Calculated properties

According to TASK on r²SCAN geometries, oxygen-doped InP (F-43m) with a dopant concentration of 3.1×10²⁰ atoms/cm³ (1.56% of the phosphorus replaced) (non-SOC calculation, ordered array of charge-neutral dopants, undoped r2SCAN+rVV10 cell parameters) (remark: not checked against measurements; its carriers are neither clearly free nor bound) has a calculated minority-spin in-gap impurity band centroid above the valence band edge of 1.68 eV, a calculated bottom of the in-gap minority-spin impurity band, measured from the valence band maximum of 1.23 eV, a calculated upper edge of the minority-spin impurity band in the gap, measured from the valence band maximum of 1.80 eV, an occupation of the minority-spin impurity band in the band gap of 4 %, an O character of the minority-spin in-gap impurity band of 6 % and a degree of localisation of the minority-spin in-gap impurity band on the atoms neighbouring O of 39 %.
According to r²SCAN, an N dangling bond (backed by three Ga) with added H near the interface of SiO2 on the polar faces of Al0.25Ga0.75N (1.1 Å into the Al0.25Ga0.75N from interface 2, the N face, (000-1), of Al0.25Ga0.75N against SiO2) (remark: one site in one model; one charge is only metastable; a lower structure may be missing; the same calculation in HSE06 missed its lab check) has a thermodynamic charge transition level ε(+1/0) referenced to the Al0.25Ga0.75N valence band maximum of -0.10 eV.